First-principles data

According to r2SCAN+rVV10, an isolated slab with 7 metal-atom layers built from bulk ferroelectric Pca21 HfO$_{2}$ in the (100) orientation (bare slab, polar direction along c) (remark: not checked against measurements) has a mean Bader charge of the cations in cation layer 1, counted inward from the surface and averaged over the two faces of 2.58 e, a mean Bader charge of the cations in cation layer 2, counted inward from the surface and averaged over the two faces of 2.66 e, a mean Bader charge of the cations in cation layer 3, counted inward from the surface and averaged over the two faces of 2.66 e and a mean Bader charge of the cations in cation layer 4, counted inward from the surface and averaged over the two faces of 2.66 e.
According to r2SCAN+rVV10, an isolated slab with 8 metal-atom layers built from bulk ferroelectric Pca21 Hf$_{0.5}$Zr$_{0.5}$O$_{2}$ in the (001) orientation (polar axis [001], Hf planes alternating with Zr planes, adsorbed F⁻ (positive face) and F on O sites (negative face), each at a coverage of 1 per 26 Å²) (remark: not checked against measurements) has an average cation Bader charge in cation layer 1 (counted from the positive polar surface) of 2.64 e, an average cation Bader charge in cation layer 2 (counted from the positive polar surface) of 2.67 e, an average cation Bader charge in cation layer 3 (counted from the positive polar surface) of 2.67 e, an average cation Bader charge in cation layer 4 (counted from the positive polar surface) of 2.67 e, an average cation Bader charge in cation layer 5 (counted from the positive polar surface) of 2.67 e and an average cation Bader charge in cation layer 6 (counted from the positive polar surface) of 2.67 e.
At the r2SCAN+rVV10 level, a free-standing (110) slab of monoclinic (P21/c) ZrO$_{2}$ with 8 cation layers (after adsorption of 2 H$_{2}$O per 39 Å² on each of the two surfaces) (remark: not checked against measurements) shows a mean Bader charge of the cations in cation layer 1, counted inward from the surface and averaged over the two faces of 2.66 e, a mean Bader charge of the cations in cation layer 2, counted inward from the surface and averaged over the two faces of 2.68 e, a mean Bader charge of the cations in cation layer 3, counted inward from the surface and averaged over the two faces of 2.67 e and a mean Bader charge of the cations in cation layer 4, counted inward from the surface and averaged over the two faces of 2.67 e.